According to transition-state theory on r²SCAN+rVV10, the reaction GeCl4(g) + H* → GeCl3* + HCl(g) (exchange with a surface group; the two bonds swap partners) at a surface Ge atom on H-covered Ge(110) (1.36 nm² cell) (remark: not checked against measurements) has a log rate (base 10, s⁻¹ per free site) with the gas at 1 Torr as the initial state, at 300 °C of -13.5, a log rate (base 10, s⁻¹ per free site) with the gas at 1 Torr as the initial state, at 400 °C of -11.0, a log rate (base 10, s⁻¹ per free site) with the gas at 1 Torr as the initial state, at 500 °C of -9.1, a log10 of the rate coefficient in s⁻¹ for crossing the barrier out of the adsorbed state at 300 °C of -4.7, a log10 of the rate coefficient in s⁻¹ for crossing the barrier out of the adsorbed state at 400 °C of -1.9 and a log10 of the rate coefficient in s⁻¹ for crossing the barrier out of the adsorbed state at 500 °C of 0.1.